crystal; space group; case; method; result
WMoP2I2; Pmc21; -3% biaxial strain in the (010) plane; r²SCAN+D3(BJ); "longest P–neighbour distance in the first coordination sphere 2.736 angstrom; strain along the (010) plane normal 1.142 %"
In3PAs2; Pmm2; +1% biaxial strain in the (001) plane; r2SCAN meta-GGA; "longest P–neighbour distance in the first coordination sphere 2.589 angstrom; strain along the (001) plane normal -1.103 %"